compound & space group & functional & density of states within about 0.2 eV of the Fermi level [states/eV per atom] \\
\hline
Mo4RhPt3 & No. 38 & HSE & 0.431 \\